When sodium indate [No. 166] ([0001] axis strained uniaxially by -0.5%) is calculated with PBEsol (remark: doubtful), the hole effective mass (harmonic mean over directions) is 1.452 mₑ.

When zinc-blende CdTe [F-43m] is calculated with PBEsol, the hole effective mass (harmonic mean over directions) is 0.137 mₑ, the arithmetic mean of the Voigt and Reuss shear moduli is 14.04 GPa, the Young's modulus (Voigt–Reuss–Hill average) is 37.84 GPa, the C11 is 52.74 GPa and the C12 is 35.75 GPa. As measured, CdTe (F-43m) has a hole mass of 0.66 m_e (zincblende, 77 K), a shear modulus of 14.2 GPa, a Young's modulus of 36.52 GPa (cubic), a C11 of 53.5 GPa (300 K) and a C12 of 36.81 GPa (zincblende, 298 K).

We ran PBE+D3 on B1 strontium sulfide and found that its hole effective mass (harmonic mean over directions) is 0.525 mₑ.

We ran PBEsol+SOC on hexagonal Li3P [P63/mmc] and found that its hole effective mass (harmonic mean over directions) is 0.749 mₑ.

We ran PBEsol on 6H-silicon carbide [No. 186] (uniaxially strained by +3% along [0001], zero transverse strain) and found that its hole effective mass (harmonic mean over directions) is 0.688 mₑ, its ΔE vs. the undeformed cell is 14.86 meV per atom and its uniaxial stress σ (positive in tension) is 15.29 GPa. Experiment gives unstrained SiC (6H, P63mc) a hole mass of 1 m_e (single overall value).

When B2NP [No. 156] is calculated with PBE, the hole effective mass (harmonic mean over directions) is 0.325 mₑ.

We ran PBE on MgSe2TeZn2 [No. 156] and found that its hole effective mass (harmonic mean over directions) is 0.253 mₑ.

When cubic BaF2 [Fm-3m] (at 5 GPa) is calculated with PBEsol (remark: doubtful), the hole effective mass (harmonic mean over directions) is 3.220 mₑ.